| formula | case | theory | remark | E(+1/0) − E_V, with E_V of amorphous Si3N4 [eV] |
|---|---|---|---|---|
| N dangling bond (backed by two Si) near the interface of SiO2 on Si3N4 (model 2) | depth in a-Si3N4 = 1.2 Å, relative to interface 2 | TASK | one site in one model; one charge is only metastable; the glass itself may hold the carrier; the same calculation in HSE06 missed its lab check | -0.56 |